First-principles data

We ran PET-OMat-S (machine-learned potential) on Pt2FeW (space group P4/mmm) and found that its formation enthalpy is -0.2 eV/atom.
We ran r2SCAN-L on SiGe3C (space group Imm2) (remark: doubtful: it includes the strain energy of another functional's geometry) and found that its formation enthalpy is 0.4 eV/atom.
When ScTiAu2 (space group Pmm2) (1 + 1 superlattice) is calculated with AM05, the formation enthalpy is -0.6 eV/atom.
When Ir2Ru3Cu3 (space group P-6m2) (1 + 1 superlattice) is calculated with vdW-DF-C09 (remark: doubtful: it includes the strain energy of another functional's geometry), the formation enthalpy is 0.2 eV/atom.
We ran DFT-r2SCAN on Pt2Co (space group I4/mmm) and found that its total magnetic moment per atom is 0.9 μB per atom.
When MgTe (space group Fm-3m) is calculated with DFT-PBEsol, the median photon energy hν for optical transitions is 4.229 eV.
We ran vdW-DF-cx on GaCoMnMo (space group F-43m) and found that its density of electronic states g(E) within roughly 0.4 eV on either side of the Fermi level is 0.903 states/eV per atom, its spin polarisation of the electronic states near the Fermi level is 30.86 % and its largest on-site spin moment is 0.677 μ_B.
When AgAuCu4 (space group Amm2) (1 + 1 superlattice) is calculated with DFT-r2SCAN, the formation enthalpy is 0.0 eV/atom.
We ran DFT-HSE06 on Sc2TaNbN4 (space group R3m) (1 + 1 superlattice) and found that its mean atomic volume is 11 Å³ per atom.
We ran rev-vdW-DF2 on TiZrTe4 (space group P2/m) and found that its mean atomic volume is 28 Å³ per atom.
When Mo2B3 (space group Cmcm) is calculated with DFT-HSE06, the computed band-gap energy is 0.0 eV.
We ran MACE-MPA-0 (machine-learned potential) on HgAsP (space group R3m) and found that its formation enthalpy is 0.0 eV/atom.